Calculated properties

Crystal & Symmetry & Functional & Remark & Energy of mixing from KMgAs and KMgSb in the P4/nmm structure [meV/atom] \\
\hline
K2Mg2SbAs & Imma & LDA (VWN) & doubtful: it includes the strain energy of another functional's geometry & 9.864 \\